Calculated properties

Task: estimate the r2SCAN+rVV10 result for the reaction nPrCOOH → C4H7O2* + H* (by O-H scission; nPrCOOH = butanoic acid) on clean copper (111) surface (in-plane cell area 0.88 nm²).
Answer: d_TS(O–H) of the bond cleaved in the reaction 1.47 Å, lower bound on the saddle-point imaginary frequency 1067 cm⁻¹ and zero-point correction to the activation energy measured from the separated reactants -0.22 eV